{"formula": "clean NiAl(110) slab", "case": "Cl atom (bonded to Si) of intact adsorbed SiH3Cl, at a coverage of 1.08/nm²", "xc": "PBEsol ΔSCF on r²SCAN+rVV10 geometries", "remark": "not checked against measurements; partly dissociated, with a bond stretched by over 18%; at best metastable, as a reacted form is lower", "ΔE_B(Cl 2p3/2) relative to Si-bonded Cl in SiH3Cl gas with the surface's pre-adsorption work function added [eV]": -2.42}
{"formula": "amorphous HfO2 with 6.7×10¹⁴ OH/cm²", "case": "tricarbonyl(trimethylenemethane)ruthenium adsorbed, 1.19 nm² supercell, gas pressure 10 Pa", "xc": "transition-state theory on r²SCAN+rVV10", "remark": "not checked against measurements; one patch of a glass that a learned potential made", "log₁₀ of the equilibrium fractional surface coverage of the undissociated molecule at 250 °C, reactions excluded": -5.6}
{"formula": "amorphous SiO2 with 4.1×10¹⁴ OH/cm²", "case": "reaction C6H4N3* + H2 → benzotriazole + H* at a full inhibitor layer of benzotriazole (bound by benzotriazole + OH* → C6H4N3* + H2O; 2.1 per nm²), surface cell area 1.45 nm²", "xc": "r²SCAN+rVV10", "remark": "this method missed its lab check on layers' densities and losses; one patch of a glass that a learned potential made; the slab has a lower form", "ΔE‡ (from the adsorbed state) [eV]": 1.54, "TS energy relative to separated reactants [eV]": 1.48, "ΔE_rxn (separated reactants → adsorbed products) [eV]": 0.12, "ΔE, separated reactants → separated products [eV]": 1.02, "desorption energy E_des of the gas-phase product [eV]": 0.90}
{"formula": "amorphous ternary oxide containing indium and gallium in a mole ratio of 1 to 2", "case": "O atom (bonded to 2 Ga at 1.80 to 1.82 Å), quenched structure 2, no defects", "xc": "r²SCAN with semicore states", "remark": "such values missed their lab check; a learned potential made the glass", "¹⁷O quadrupolar coupling constant C_Q [MHz]": -5.36}
{"formula": "isolated system of one neutral phosphorus atom and one neutral yttrium atom", "case": "lowest electronic state found, relative to the separated-atom limit", "xc": "scalar-relativistic MP2", "remark": "not checked against measurements", "pair potential V(r) at r = 0.25 Å [eV]": 6621.4, "pair potential V(r) at r = 0.3 Å [eV]": 4315.3, "pair potential V(r) at r = 0.35 Å [eV]": 2975.2, "pair potential V(r) at r = 0.4 Å [eV]": 2147.7, "pair potential V(r) at r = 0.45 Å [eV]": 1578.9, "pair potential V(r) at r = 0.5 Å [eV]": 1155.4}
{"formula": "regular Si-Si bond site with sulfur added near the interface between SiO2 and a (001)-oriented Si substrate (model 2)", "case": "1.9 Å from interface 1 on the Si side", "xc": "TASK", "remark": "one site in one model; one charge is only metastable; the same calculation in HSE06 missed its lab check", "+2/+1 CTL with respect to the VBM of Si [eV]": -0.57}
{"formula": "substitutional O at the Co site 3.8 Å below the Si-terminated CoSi2(111) surface", "case": "oxygen relaxes away from the ideal site", "xc": "RPBE on rescaled rev-vdW-DF2 geometries", "remark": "the same calculation in rev-vdW-DF2 missed its lab check on pure metals; the thin clean slab is slightly more stable with its upper planes slid", "formation energy of substitutional O from gaseous H2O, yielding H2 gas and ferromagnetic bulk Co [eV]": 2.40}
{"formula": "COOH on Mo(110) at an initial Cp coverage of 2.3 nm⁻²", "case": "supercell area of 1.75 nm²", "xc": "r²SCAN+rVV10//rev-vdW-DF2", "remark": "the same calculation in rev-vdW-DF2 missed its lab check on clean surfaces", "formation energy referenced to gas-phase H2O, CH4 and H2 [eV]": 0.57}
{"formula": "a shorted capacitor of polar (Pca21) Hf0.5Zr0.5O2 (111) between Ru(0001) electrodes", "case": "6 cation planes thick, ordered alloy, hcp Ru strained to fit the film, abrupt single-domain model, polarization counted from cubic fluorite, with 1/2 O removed for each outermost cation at its top interface, polarized toward the top interface", "xc": "r²SCAN+rVV10", "remark": "not checked against measurements", "polarisation perpendicular to the film for its central atomic structure at E = 0, relative to Fm-3m fluorite [μC cm⁻²]": 29.3, "electric displacement field at the center of the film [μC cm⁻²]": 28.8, "out-of-plane strain at the film center relative to bulk with the same in-plane lattice parameters [%]": 0.2, "mean out-of-plane polar cation–anion displacement δ_z in the bulk crystal [Å]": 0.17}
{"formula": "AlAs (aluminium arsenide)", "case": "P atom occupying an Al lattice site (PAl), net charge +2 per defect, number density 1 x 10^20/cm^3, scattering by free charge carriers excluded", "xc": "r²SCAN + T-matrix and Boltzmann transport", "remark": "this method missed its lab check on dopants that give free carriers; the defect's scattering is probably a little low", "relative decrease in lattice thermal conductivity κ_L at 300 K [%]": 41, "increase in thermal resistivity at 300 K [m K/kW]": 7.0}
{"formula": "interstitial-site C at the 86° asymmetric boundary joining (8 -9 1 5) and (4 -3 -1 -15) grain surfaces in Ru (hcp)", "case": "MLIP stability rank 8/84 (rank 1 most stable), solute coverage 0.97 atoms/nm²", "xc": "DFT-r2SCAN", "remark": "not checked against measurements", "segregation energy vs. lowest-energy bulk site in Ru (E_seg < 0: bound) [eV]": -1.13}
{"formula": "clean silicon (001) 2×1 surface under an equibiaxial in-plane strain of +3.0%", "case": "reaction Si2H6(g) → Si2H5* + H* (dissociative adsorption) at the two atoms of one dimer (bare Si and bare Si), 2.51 nm² supercell", "xc": "r²SCAN+rVV10", "Si–Si distance for the bond formed in the reaction, in the product [Å]": 2.34, "H-Si bond length of the newly formed bond in the product [Å]": 1.49}